Task: estimate the DFT-HSE06 result for CsBe2F5 (P321, trigonal).
Answer: magnetization M 0.00 Bohr magnetons per atom

Q: What does DFT-r2SCAN give for LiLuGe2O6 (R3, rhombohedral)?
A: The atomic volume is 10.8 Å³/atom.

Task: estimate the DFT-r2SCAN result for NaTaO2 (P63/mmc, hexagonal).
Answer: formation enthalpy -2.44 eV atom⁻¹

Q: What does DFT-r2SCAN give for LiCa2Si2 (P4/mbm, tetragonal)?
A: The atomic volume is 23.7 Å³/atom.

Task: estimate the r²SCAN+U result for Mn2V5O8 (C2, monoclinic).
Answer: atomic volume 10.8 Å³/atom

Task: estimate the DFT-r2SCAN result for CrZrS2 (P-3m1, trigonal).
Answer: density ρ 5.03 g/cm3, E_coh 5.09 eV atom⁻¹ and density of states at the Fermi energy 0.256 per eV per atom

Task: estimate the r²SCAN+rVV10 result for AgIn2Te4 (I-4).
Answer: magnetization M 0.00 Bohr magnetons per atom

Task: estimate the r²SCAN+rVV10 result for WS4 (Cm, monoclinic) (NSP calculation).
Answer: density ρ 5.00 g/cm3 and E_coh 4.64 eV atom⁻¹

Task: estimate the r²SCAN+rVV10 result for Na3TeO3F3 (R3, rhombohedral).
Answer: atomic volume 13.1 Å³/atom

Task: estimate the r²SCAN+rVV10 result for Rb5Sn2I3 (C2).
Answer: formation enthalpy -1.12 eV atom⁻¹

Q: What does DFT-r2SCAN give for MgInAlTe4 (I-4, tetragonal)?
A: The magnetization M is 0.00 Bohr magnetons per atom.

Q: What does DFT-r2SCAN give for LiH4BO4 (I-4, tetragonal)?
A: The formation enthalpy is -1.62 eV atom⁻¹.
Experiment gives LiH4BO4 (Pbca) a formation enthalpy of -1627.5 kJ/mol.